Calculated properties

amorphous SiO2 with 4.1 OH per nm², reaction O-H* + MoCl5 → O-MoCl4* + HCl, 1.45 nm² cell, gas at 10 Pa; transition-state theory on HSE06-D3(BJ)//r2SCAN+rVV10 (remark: r2SCAN+rVV10 missed its lab check on sticking probabilities; a lower path may exist; one patch of a glass that a learned potential made; the slab has a lower form); Arrhenius activation energy of the surface reaction starting from the adsorbed state at 250 °C: 0.59 eV; log k (base 10, k in s⁻¹) for the surface reaction from the adsorbed state at 250 °C: 7.6; lg(k_rev/s⁻¹), T = 250 °C: 9.3; log10 of the reaction probability at 250 °C: -0.3